DFT results

Fe$_3$Ni$_3$SbAs$_2$ (P-62m); hybrid DFT (HSE06) (remark: not the ground state); formation energy per atom: -0.21 eV atom⁻¹
HfZrMoIr (F-43m); DFT (r2SCAN); volume per atom: 17.7 Å3/atom